Simulation summary

Within r²SCAN, Cd2Pb3S3Se2 (space group Imm2) is found to have a calculated band gap of 1.24 eV.
Within GGA-PBEsol, AlMnB (space group C2/m, monoclinic) (+3.6% biaxial strain in the (001) plane) is found to have a calculated band gap of 0.00 eV.
Within HSE12s, WMnRaO6 (space group P312, trigonal) (at 6 GPa) is found to have a calculated band gap of 3.59 eV.
Within DFT-LDA, HfCa2O4 (space group I4/mmm, tetragonal) (at 15 GPa) is found to have a calculated band gap of 3.42 eV.
Within rVV10, C6H8O2 (space group C2/c, monoclinic) (at 8 GPa) is found to have a calculated band gap of 2.00 eV.
D03-ordered triiron aluminide (-3.6% uniaxial strain along [111], other dimensions held) was studied in PBEsol+DMFT, where its calculated band gap equals 0.00 eV. When unstrained Fe3Al (Fm-3m) is measured, the band gap is 0 eV (metallic, no gap).
Within vdW-DF-cx, K2GeF6 (space group P-3m1) (+2.4% biaxial strain in the (0001) plane) is found to have a calculated band gap of 5.51 eV.
Within HSE, ZnCd4S5 (space group R3m, rhombohedral) (+2.4% biaxial strain in the (0001) plane) is found to have a calculated band gap of 2.13 eV.